DFT results

| Compound | Symmetry | Functional | Electronic contribution to the dielectric constant |
|---|---|---|---|
| ThSeS | Pnma | r²SCAN | 9.29 |